DFT results

formula, space group, experimental value, theory, result
delafossite CoCuO2, -, -, DFT-HSE06, HSE06 Young's modulus 210 GPa; shear modulus (HSE06) 79 GPa; B0 203 GPa
tetragonal NiPb2Si2O7Br, "P4bm, tetragonal", -, DFT-HSE06, HSE06 Young's modulus 121 GPa; G-modulus 48.5 GPa; B (HSE06) 78 GPa; Poisson's ratio ν (polycrystalline) 0.244
ZrTa2O6, Pbcn, -, DFT-HSE06, HSE06 Young's modulus 262 GPa; shear modulus (HSE06) 101 GPa; B0 218 GPa
monoclinic germanium(IV) oxide, "P21/c, monoclinic", "GeO2 (amorphous, vitreous): Young's modulus = 43.3 GPa (298 K), shear modulus = 18.9 GPa (77 K); GeO2 (argutite, P42/mnm): bulk modulus = 258 GPa (isothermal)", DFT-HSE06, HSE06 Young's modulus 380 GPa; shear modulus (HSE06) 151 GPa; B0 261 GPa